Calculated properties

The etch step F2(g) → F (on a further Si) + F (on its neighbour Si and a further Si), with the surface's Si-Si parted (the first reaction of F2 near the Si-Si back bond of (*Si)3SiF) on Si(111), with one F on each top Si atom (1.15 nm² cell) was studied in r²SCAN+rVV10 (remark: this method missed its lab check on barriers; a structure isn't fully relaxed; another bond may react more easily), where its energy of the transition state relative to the isolated reactants equals 0.08 eV.